First-principles data

With PBEsol ΔSCF on r2SCAN+rVV10 geometries, we obtain for a C atom (in C5H3F6O2; bonded to 2 C and O) of reacted hexafluoroacetylacetone (enol) (turned into C5H3F6O2 (with H from the slab, on Si)) on H-terminated Si(110) (one H per top-layer Si atom) (θ = 0.80 nm⁻²) (remark: its lab check passed, but had no case like this; other products may be lower; less sure, as electrons probably drifted into a level that the hole pulls down) a C 1s core ionization energy (relative to the vacuum level of the surface with no adsorbate, calibrated using one experimental peak) of 291.75 eV. Calculations on a C atom (in C5H8O2; bonded to H and 2 C) of reacted acetylacetone (enol) (turned into C6H11O2 (with CH3 from the slab, on Si)) on amorphous SiO2 bearing 2.1 trimethylsiloxy (OSiMe3) groups and 2.1 OH per nm² (θ = 0.69 nm⁻²) with r2SCAN ΔSCF on r2SCAN+rVV10 geometries (remark: its lab check passed, but had no case like this; one small patch, and a learned potential made the glass; the surface is metastable, as it has a lower form; other products may be lower) yield a C 1s core ionization energy (relative to the vacuum level of the surface with no adsorbate, calibrated using one experimental peak) of 288.72 eV. With PBEsol ΔSCF on r2SCAN+rVV10 geometries, we obtain for a C atom (bonded to 3 H and O; one of 4 alike) of intact adsorbed Ti(OMe)4 on bare (111)-oriented copper surface (θ = 1.14 nm⁻²) (remark: its lab check passed, but had no case like this; the hole is probably overscreened in this small cell; a charge-transfer final state, so the main line may lie higher) a C 1s core-level binding energy relative to EF (calibrated against one experimental peak) of 286.77 eV. Calculations on a C atom (bonded to 2 H, N and C; C-N 1.48 Å, C-C 1.52 Å) of intact adsorbed Hf(NEtMe)4 on fluorinated monoclinic HfO2(-111), with 18.3 F per nm² (coverage 0.76 per nm²) with PBEsol ΔSCF on r2SCAN+rVV10 geometries (remark: its lab check passed, but had no case like this; the surface is metastable, as it has a lower form; a bond of the surface opens) yield a C 1s core ionization energy (relative to the vacuum level of the surface with no adsorbate, calibrated using one experimental peak) of 292.34 eV. With PBEsol ΔSCF on r2SCAN+rVV10 geometries, we obtain for a C atom (bonded to 3 H and C; 5.3 Å above the adsorbate-free surface's top heavy atom; one of 3 alike) of intact adsorbed Zr(NEtMe)4 on Al2O3 (amorphous, 7.2 surface OH per nm²) (θ = 0.45 nm⁻²) (remark: its lab check passed, but had no case like this; one small patch, and a learned potential made the glass; the surface is metastable, as it has a lower form; at best metastable, as a reacted form is lower; a bond of the surface opens) a C 1s core ionization energy (relative to the vacuum level of the surface with no adsorbate, calibrated using one experimental peak) of 290.20 eV. Calculations on a C atom (in C2H6Al; bonded to 3 H and Al; one of 2 alike) of the adsorbed product of the step O-H* + AlMe3 → O-AlMe2* + CH4 on hydroxylated hexagonal La2O3(0001), with 10.0 OH per nm² (coverage 0.83 per nm²) with PBEsol ΔSCF on r2SCAN+rVV10 geometries (remark: its lab check passed, but had no case like this; one of several forms of this termination; the surface is metastable, as it has a lower form; the product may have lower forms; a little less sure, as it converged slowly) yield a C 1s core ionization energy (relative to the vacuum level of the surface with no adsorbate, calibrated using one experimental peak) of 287.31 eV. Calculations on a C atom (bonded to 3 H and N) of intact adsorbed HNEtMe on bare TiN(100) (coverage 0.86 per nm²) with PBEsol ΔSCF on r2SCAN+rVV10 geometries (remark: its lab check passed, but had no case like this; the hole is probably overscreened in this small cell) yield a C 1s core-level binding energy relative to EF (calibrated against one experimental peak) of 286.94 eV. Calculations on a C atom (in C12H29N3Ta; bonded to 2 H, N and C; one of 4 alike) of the adsorbed product of the step O-H* + Ta(NtBu)(NEt2)3 → O-Ta(NtBu)(NEt2)2* + HNEt2 on hydroxylated m-ZrO2(-111) at a bridging OH coverage of 4.5 nm⁻² (θ = 0.75 nm⁻²) with PBEsol ΔSCF on r2SCAN+rVV10 geometries (remark: its lab check passed, but had no case like this; the product may have lower forms) yield a C 1s core ionization energy (relative to the vacuum level of the surface with no adsorbate, calibrated using one experimental peak) of 290.11 eV. Calculations on a C atom (bonded to 3 H and C; C-C 1.51 Å) of intact adsorbed Hf(NEtMe)4 on 0.25 ML O(hcp)/Ru(0001)-(2×2) (θ = 0.57 nm⁻²) with PBEsol ΔSCF on r2SCAN+rVV10 geometries (remark: its lab check passed, but had no case like this) yield a C 1s core-level binding energy relative to EF (calibrated against one experimental peak) of 284.52 eV. Calculations on a C atom (in C2H5; bonded to 3 H and C) of reacted AlEt3 (split into C4H10AlCl (with Cl from the slab, with no bond to the surface) and C2H5 (on Si)) on Si0.5Ge0.5(100)-(2×1) slab whose dimer atoms each carry one Cl (θ = 0.82 nm⁻²) with PBEsol ΔSCF on r2SCAN+rVV10 geometries (remark: its lab check passed, but had no case like this; one random arrangement of the alloy; other products may be lower) yield a C 1s core ionization energy (relative to the vacuum level of the surface with no adsorbate, calibrated using one experimental peak) of 289.65 eV. With r2SCAN ΔSCF on r2SCAN+rVV10 geometries, we obtain for a C atom (bonded to H and 2 C, and to 2 Mo of the surface; C-C 1.52 Å, C-surface Mo 2.36 to 2.41 Å) of intact adsorbed CoCp2 on bare (110)-oriented molybdenum surface (θ = 0.89 nm⁻²) (remark: its lab check passed, but had no case like this; partly dissociated, with a bond stretched by over 18%) a C 1s core-level binding energy relative to EF (calibrated against one experimental peak) of 284.40 eV. Calculations on a C atom (bonded to H, 2 C and Ru; one of 10 alike) of intact adsorbed RuCp2 on β-Si3N4 (10-10) surface without adsorbates (θ = 0.76 nm⁻²) with PBEsol ΔSCF on r2SCAN+rVV10 geometries (remark: its lab check passed, but had no case like this) yield a C 1s core ionization energy (relative to the vacuum level of the surface with no adsorbate, calibrated using one experimental peak) of 291.60 eV. With PBEsol ΔSCF on r2SCAN+rVV10 geometries, we obtain for a C atom (bonded to 3 H and C; one of 4 alike) of intact adsorbed SiH2(NEt2)2 on InGaZnO4 (amorphous, 6.9 surface OH per nm²) (θ = 0.43 nm⁻²) (remark: its lab check passed, but had no case like this; one small patch, and a learned potential made the glass; the surface is metastable, as it has a lower form; at best metastable, as a reacted form is lower; a bond of the surface opens) a C 1s core ionization energy (relative to the vacuum level of the surface with no adsorbate, calibrated using one experimental peak) of 289.47 eV. With PBEsol ΔSCF on r2SCAN+rVV10 geometries, we obtain for a C atom (bonded to 2 F and C) of intact adsorbed hexafluorobutadiene on MgO(100) (clean surface) (θ = 0.71 nm⁻²) (remark: its lab check passed, but had no case like this; at best metastable, as a reacted form is lower; less sure, as electrons probably drifted into a level that the hole pulls down) a C 1s core ionization energy (relative to the vacuum level of the surface with no adsorbate, calibrated using one experimental peak) of 293.89 eV. With PBEsol ΔSCF on r2SCAN+rVV10 geometries, we obtain for a C atom (in C2H5; bonded to 3 H and C) of the adsorbed product of the step ZnEt2 → ZnEt* + Et* on AlN(10-10) (clean surface) (θ = 1.08 nm⁻²) (remark: its lab check passed, but had no case like this; the product may have lower forms) a C 1s core ionization energy (relative to the vacuum level of the surface with no adsorbate, calibrated using one experimental peak) of 289.52 eV.